HISS predicts that interstitial-type O defect near the boundary of non-crystalline HfO₂ on non-crystalline In₂O₃ (5.0 Å deep in the a-In₂O₃ layer measured from interface 2, with bonds to 2 In and 1 O when charged +2, and to 3 In when charged -2) (remark: one site in one model; the glass itself may hold the carrier; includes a wider rearrangement of the stack; the defect moves or rebonds away from this site; not converged with the cell's size; the same calculation in HSE06 missed its lab check) has a transition level above valence band of amorphous In2O3 (0/-2) of 2.52 eV.